Formula; Symmetry; System; Method; Remark; Result
monoclinic hafnium oxide; P2₁/c, no. 14; point defect Wᵢ, spin state with total moment 0 μB for defect charge +2 and 1 μB for defect charge +1; HSE; such barriers missed their lab check, and real ones can be far lower; "electron capture barrier Eb (classical, CCD, initial charge state q = +2) 0.09 eV; Marcus barrier height for electron trapping at the defect with charge +2 0.04 eV"
beta-Si3N4; P63/m; C on Si's site next to C on Si's site, net spin 1 μB at charge +1 and 0 μB at charge 0, in a metastable form at charge +1; HISS; "the pair isn't bound at some charges; such barriers missed their lab check, and real ones can be far lower"; "classical barrier to hole trapping by the defect in charge state 0, from configuration-coordinate curves 0.02 eV; activation barrier for capture of a hole at charge 0, Marcus model 0.02 eV"
wurtzite gallium nitride; -; As_N–Nᵢ pair, spin state with total moment 1 μB for defect charge 0 and 0 μB for defect charge -1; HISS; "the pair isn't bound at some charges; such barriers missed their lab check, and real ones can be far lower"; "electron capture barrier Eb (classical, CCD, initial charge state q = 0) 0.05 eV; Marcus barrier height for electron trapping at the defect with charge 0 0.02 eV"
quartz-type germanium dioxide; -; point defect Hᵢ, spin state with total moment 1 μB for defect charge 0 and 0 μB for defect charge -1; HISS; "one charge is never the lowest (negative U); one vibration describes it poorly; such barriers missed their lab check, and real ones can be far lower"; "electron capture barrier Eb (classical, CCD, initial charge state q = 0) 0.05 eV; Marcus barrier height for electron trapping at the defect with charge 0 0.07 eV; classical barrier to hole trapping by the defect in charge state -1, from configuration-coordinate curves 1.61 eV; activation barrier for capture of a hole at charge -1, Marcus model 0.74 eV"
anatase (titanium dioxide); -; point defect Bi_Ti, spin state with total moment 1 μB for defect charge 0 and 0 μB for defect charge -1; DD-r²SCAN; "one charge is never the lowest (negative U); such barriers missed their lab check, and real ones can be far lower"; "electron capture barrier Eb (classical, CCD, initial charge state q = 0) 0.08 eV; Marcus barrier height for electron trapping at the defect with charge 0 0.08 eV"
β-gallium oxide; -; C_O–V_O pair, O sites with 4 Ga ligands, mean bond length 2.01 Å, and 3 Ga ligands, mean bond length 1.87 Å, net spin moment 0 μB when the charge is +2 and 1 μB when it is +1, metastable geometry at charge +1; DD-r²SCAN; "one charge is never the lowest (negative U); one vibration describes it poorly; the host also self-traps holes; such barriers missed their lab check, and real ones can be far lower"; classical barrier to hole trapping by the defect in charge state +1, from configuration-coordinate curves 1.11 eV
baddeleyite (zirconia); -; point defect Cl_O, 3-fold Zr-coordinated O site, mean distance 2.09 Å, total magnetic moment 0 μB for q = +1 and 1 μB for q = 0; HISS; "from an extrapolated curve; such barriers missed their lab check, and real ones can be far lower"; "electron capture barrier Eb (classical, CCD, initial charge state q = +1) 0.02 eV; Marcus barrier height for electron trapping at the defect with charge +1 0.03 eV"
C-type yttrium oxide; -; point defect Sb_Y, Y site surrounded by 6 O atoms averaging 2.28 Å away, m_tot(q = 0) = 0 μB, m_tot(q = -1) = 1 μB, q = -1 not in its ground-state configuration; DD-r²SCAN; "one charge is never the lowest (negative U); the carrier changes its orbital on the way; from an extrapolated curve; such barriers missed their lab check, and real ones can be far lower"; "electron capture barrier Eb (classical, CCD, initial charge state q = 0) 0.11 eV; Marcus barrier height for electron trapping at the defect with charge 0 0.09 eV"
HfZrO4; Pc; Sb on Hf's site, net spin 0 μB at charge -3 and 1 μB at charge -4, in a metastable form at charge -4; HISS; "one charge is never the lowest (negative U); the same atoms are lower as another defect; from an extrapolated curve; such barriers missed their lab check, and real ones can be far lower"; "electron capture barrier Eb (classical, CCD, initial charge state q = -3) 0.31 eV; Marcus barrier height for electron trapping at the defect with charge -3 0.30 eV"
wurtzite ZnO; P63mc; Ag on Zn's site next to a vacancy of Zn, net spin 1 μB at charge 0 and 0 μB at charge -1; HISS; "a lower electronic state was found; such barriers missed their lab check, and real ones can be far lower"; "electron capture barrier Eb (classical, CCD, initial charge state q = 0) 0.29 eV; Marcus barrier height for electron trapping at the defect with charge 0 0.36 eV; activation barrier for capture of a hole at charge -1, Marcus model 0.01 eV"
α-alumina; R3̄c, no. 167; point defect As_Al, spin state with total moment 0 μB for defect charge +2 and 1 μB for defect charge +1; DD-r²SCAN; "one charge is never the lowest (negative U); from an extrapolated curve; such barriers missed their lab check, and real ones can be far lower"; electron capture barrier Eb (classical, CCD, initial charge state q = +2) 0.89 eV
zincblende indium phosphide; F4̄3m, no. 216; point defect In_P, spin state with total moment 1 μB for defect charge -1 and 0 μB for defect charge -2; HSE; "from an extrapolated curve; such barriers missed their lab check, and real ones can be far lower"; classical barrier to hole trapping by the defect in charge state -2, from configuration-coordinate curves 1.61 eV